{"compound": "a-SiO2 with a surface OH coverage of 4.1 per nm²", "system": "reaction O-H* + InCp → O-In* + CpH (InCp = (cyclopentadienyl)indium), supercell area of 1.45 nm²", "method": "ωB97M-V//r2SCAN+rVV10", "remark": "not checked against measurements; one patch of a glass that a learned potential made; the slab has a lower form", "ΔE_rxn (separated reactants → adsorbed products) [eV]": -0.69, "overall reaction energy, separated reactants to separated products [eV]": -0.08, "ΔE_des (gaseous product) [eV]": 0.61}
{"compound": "amorphous InGaZnO4", "system": "O atom (bonded to 1 In, 1 Ga and 1 Zn; to 1 In, 1 Ga and 2 Zn without the defect; 2.19 Å from the defect) at an O vacancy (charge +2; the missing O was bonded to 1 In, 1 Ga and 1 Zn; nearest metals Zn at 2.0 Å, Ga at 2.3 Å, In at 2.5 Å, Ga at 3.1 Å and Ga at 3.3 Å)", "method": "r2SCAN", "remark": "such values missed their lab check; a learned potential made the glass", "C_Q(¹⁷O) [MHz]": 4.10, "asymmetry η_Q of the quadrupole coupling tensor": 0.51}
{"compound": "bare Ge(100), with buckled dimers (p(2×2))", "system": "Si atom (in ClH2Si; bonded to 2 H and Cl, and to Ge of the surface) of reacted SiH2Cl2 (split into ClH2Si (on Ge) and Cl (on Ge)), coverage 0.78 per nm²", "method": "HSE06 ΔSCF on r2SCAN+rVV10 geometries", "remark": "not checked against measurements; other products may be lower", "Si 2p3/2 binding energy shift with respect to Si bound to 2 H and 2 Cl atoms in gaseous SiH2Cl2 [eV]": -3.13}
{"compound": "bare C54-TiSi2(001)", "system": "N atom (in C2H6N; bonded to 2 C, and to Si of the surface) of reacted Sn(NMe2)4 (split into C2H6NSn (on Si and Ti), 2 × C2H6N (on Ti) and C2H6N (on Si)), coverage 0.64 per nm²", "method": "RPBE ΔSCF on r2SCAN+rVV10 geometries", "remark": "its lab check passed, but had no case like this; the thin slab distorts; the surface is metastable, as it has a lower form; other products may be lower", "N 1s core-level binding energy relative to E_F (calibrated against one experimental peak) [eV]": 398.51}
{"compound": "non-crystalline SiCN hydrogenated to 39 at.% H (cell formula Si36N22C28H54)", "system": "reaction Si-CH3 + HCl → Si-Cl + CH4 of one molecule with one Si-CH3 bond, at one 1.87 Å bond picked as typical, with the attacked Si bonded to 1 H and 3 C, and the leaving C to 3 H and 1 Si at angles of 105°, 113° and 114° to the bond, in the product", "method": "r2SCAN+rVV10", "remark": "the glass is a bond-switching model", "Si···Cl separation of the attacked centre and the guest molecule's Cl [Å]": 2.09}
{"compound": "α-aluminum oxide", "system": "interstitial Ru, total magnetic moment 2 μB for q = +4 and 1 μB for q = +3", "method": "HISS", "remark": "the same atoms are lower as another defect; it has rearranged away from the named sites; an unsure charge correction; such values missed their lab check", "PL FWHM (0 K, electron capture, initial charge +4) [eV]": 0.74}
{"compound": "the reaction Al(CH3)3Cl* + RuCl3* → Al(CH3)2Cl* + Ru(CH3)Cl3* on Al-terminated RuAl(100)", "method": "rev-vdW-DF2", "remark": "this method puts whole depositions too far uphill; an adsorbate has partly split; a bond is so stretched that an adsorbate may be little more than its pieces", "ΔE_rxn (species adsorbed separately) [eV]": -0.43}
{"compound": "clean Mo(110)", "system": "C atom (bonded to H and 2 C, and to 3 Mo of the surface; one of 2 alike) of intact adsorbed (benzene)(1,3-cyclohexadiene)ruthenium, coverage 0.89 × 10¹⁴ cm⁻²", "method": "RPBE ΔSCF on r2SCAN+rVV10 geometries", "remark": "not checked against measurements; partly dissociated, with a bond stretched by over 18%", "core-level C 1s binding-energy shift (relative to C bonded to H, 2 C and Ru in gaseous Ru(C6H6)(chd), 1.41, 1.42 and 2.24 Å from its heavy neighbours, after adding the adsorbate-free surface's work function) [eV]": -1.27}
{"compound": "silicon", "system": "interstitial O paired with a S substitutional, charge +1, spin 1/2, about C1 symmetry, nucleus: Si with 4 Si at 2.35 to 2.36 Å, 5.75 Å from the atom with the most spin", "method": "HSE06", "Voronoi spin population of the atom [electrons]": 0.019, "site-projected net spin of s character (PAW sphere) [electrons]": 0.003, "net p-electron spin within the atom's projector augmented-wave sphere [electrons]": 0.006}
{"compound": "alpha-quartz GeO2", "space_group": "P3121", "system": "interstitial Ti", "method": "r2SCAN with HSE06 band edges", "remark": "a lower state may be missing; less sure for a partly filled d or f shell; a charge may not be stable; the host's gap may be too narrow", "(2+/+) defect level above the top of the valence band [eV]": 3.81, "(2+/+) defect level below the bottom of the conduction band [eV]": 1.68, "(+/0) defect level above the top of the valence band [eV]": 3.81, "(+/0) defect level below the bottom of the conduction band [eV]": 1.67}
{"compound": "substitutional defect Os_Mo in an unsupported 2H-MoS2 sheet one monolayer thick", "method": "rev-vdW-DF2", "remark": "such values missed their lab check", "(0/-) defect level above the top of the valence band [eV]": 1.95, "(0/-) defect level below the bottom of the conduction band [eV]": -0.22, "ε(0/-1) vs. vacuum [eV]": -4.21}
{"compound": "clean Cu(100)", "system": "ordered monolayer of the phosphonic acid C12H27O3P (R-PO(OH)2 → RPO3* + H2, R = dodecyl)", "method": "optB88-vdW on rev-vdW-DF2 geometries", "remark": "not checked against measurements; a small difference, which magnifies errors", "ΔE per added molecule (3.94 → 4.51 molecules/nm², ΔE < 0 favorable) [eV]": -0.5, "ΔE per added molecule (4.51 → 5.26 molecules/nm², ΔE < 0 favorable) [eV]": 1.9}
{"compound": "amorphous indium-gallium oxide (1:5 In:Ga)", "system": "Ga atom (bonded to 4 O; to 5 O without the defect; 2.53 Å from the defect) at an O vacancy (charge 0; the missing O was bonded to 2 In and 2 Ga; nearest metals In at 2.0 Å, In at 2.0 Å, Ga at 2.1 Å, Ga at 2.5 Å and Ga at 3.1 Å)", "method": "LAK on r2SCAN geometries", "remark": "such values missed their lab check; a learned potential made the glass", "gallium-71 quadrupolar coupling C_Q [MHz]": 25.0}
{"compound": "ZrSi2", "space_group": "Cmcm", "system": "Cu on Si's site, the 4c Si site whose nearest neighbor is Si at 2.60 Å", "method": "r2SCAN", "remark": "not checked against measurements", "ΔE_f relative to the most stable Cu site (Zr-rich limit set by E_f = 0 for a native defect) [eV]": 0.12, "ΔE_f relative to the most stable Cu site (Si-rich limit set by E_f = 0 for a native defect) [eV]": 0.81, "relative formation energy of Cu (most stable site = 0) at chemical potentials midway between the two limits [eV]": 0.12}
{"compound": "O vacancy occupied by a single H atom in amorphous In-Ga-Zn-O (In:Ga:Zn = 3:1:1)", "system": "+1 charge state, H–Zn and H–In bond lengths 1.68 and 1.79 Å, shortest H···O distance 2.44 Å", "method": "r2SCAN", "remark": "a learned potential made the glass; this method's wavenumbers just missed their lab check", "highest harmonic vibrational frequency of H [cm^-1]": 1559, "Bader charge on H [e]": -0.38}
{"compound": "reaction of RuCl* with H* forming Ru* and HCl* on Ru(0001)", "method": "harmonic transition-state theory on rev-vdW-DF2", "remark": "this method missed its lab check on barriers; probably too high; only an estimate, as no saddle converged", "200 °C forward rate constant per site at unit coverages, log10(k/s⁻¹)": -6.3, "300 °C forward rate constant per site at unit coverages, log10(k/s⁻¹)": -2.6, "400 °C forward rate constant per site at unit coverages, log10(k/s⁻¹)": 0.1, "log10 of the reverse rate constant in s⁻¹ at 300 °C, per site at unit coverages": 12.9}
{"compound": "titanium at a coherent Σ3 (111)[1-10] twin boundary in face-centered cubic iridium", "system": "Ir-site substitution, solute areal density 1.3 nm⁻²", "method": "PBEsol + Landauer transport", "remark": "the same calculation in r2SCAN missed its lab check on pure metals' clean boundaries; may not be converged", "solute-induced increase in specific grain boundary resistance [fΩ m²]": 0.0899, "area-specific resistance [fΩ m²]": 0.186, "⟨R⟩, average electron reflection probability [%]": 26.3, "specific Landauer conductance (per unit area) [×10¹⁵ S/m²]": 1.411}
{"compound": "baddeleyite-type hafnia", "system": "Br on the O site, charge state +1, at the O site coordinated by 3 Hf at 2.04–2.14 Å", "method": "r2SCAN", "remark": "such values missed their lab check", "initial-state O 1s core-level shift (CLS, binding-energy scale) from pristine bulk for one atom in the shell 4.4 Å from the defect center, higher in value of the shell's 2 site classes [eV]": 0.60, "ΔE_B(O 1s) w.r.t. perfect bulk (initial-state approx., 1 atom, 4.5 Å from defect center) [eV]": 0.38}
{"compound": "bond-breaking step that turns adsorbed CHCHCHCHCH into adsorbed CHCHCHCCH plus hydrogen adatom on Co/Si-terminated CoSi(100)", "method": "rev-vdW-DF2", "remark": "this method missed its lab check", "E_TS − E_IS, with the adsorbed reactant as initial state [eV]": 0.84}
{"compound": "cadmium telluride", "space_group": "F-43m, no. 216", "system": "shear displacement of 1/2[1-10] across the (111) slip plane, on the shuffle plane, 3% out-of-plane stretch, constant-stress work term included", "method": "HSE06 on r2SCAN geometries", "remark": "not checked against measurements", "unstable stacking-fault energy, relaxed only along the normal [mJ/m²]": 521}
{"compound": "gaseous SiF3(O2CH)", "system": "name: trifluoro(formato)silane", "method": "ωB97M-V//ωB97X-D3(BJ)", "remark": "not checked against measurements", "vertical ionisation energy (VIE) [eV]": 11.97, "adiabatic ionization potential [eV]": 11.27, "adiabatic electron affinity [eV]": 0.45, "VDE of the anion [eV]": 2.58}
{"compound": "cubic Y2O3", "space_group": "Ia-3", "system": "Sn on Y's site, on the 8a site with 6 O neighbours at a mean 2.28 Å", "method": "G0W0@r2SCAN + r2SCAN relaxation energies", "remark": "a charge may not be stable; the carriers may be the host's own; the host's gap may be too narrow; not converged with the cell's size; not checked against measurements", "(2-/3-) defect level above the top of the valence band [eV]": 5.79}
{"compound": "hydroxylated m-ZrO2(-111), bridging OH coverage 4.5 nm⁻²", "system": "reaction O-H* + MoO2Cl2 → O-MoO2Cl* + HCl at a full inhibitor layer of (dimethylamino)trimethylsilane (bound by SiMe3(NMe2) + H* → SiC3H9* + C2H7N; 3.0 per nm²), less one molecule per cell,, supercell area 1.33 nm², p_gas = 10 Pa", "method": "transition-state theory on HSE06-D3(BJ)//r2SCAN+rVV10", "remark": "not checked against measurements; from a constrained structure, not a true saddle; the products lie above the transition state; with estimated vibrations", "log10 k_fwd (k_fwd in s⁻¹, adsorbed reactant) at 400 °C": 12.2, "log10 of the reaction probability at 400 °C": 0.0}
{"compound": "ZrO2:La (Pca2₁, 6.25% cation-site substitution, 1.56% of O sites vacant for charge balance)", "system": "(001)-oriented film at -1% biaxial strain, single Zr30La2O63 special quasirandom structure", "method": "r2SCAN+rVV10", "ECN of La": 6.5, "average bond length l_av of La [Å]": 2.389, "ECN of Zr": 6.6, "average bond length l_av of Zr [Å]": 2.137, "ECN of O": 3.3, "average bond length l_av of O [Å]": 2.142}